Calculated properties

With r2SCAN+D3(BJ), we obtain for triclinic BC2Mo2Sc2 (P1) a density of states within about 0.4 eV of the Fermi level of 0.450 states/eV per atom.
Calculations on monoclinic S7SeTaW3 (Pm) with rVV10 yield a density of states within about 0.4 eV of the Fermi level of 0.290 states/eV per atom.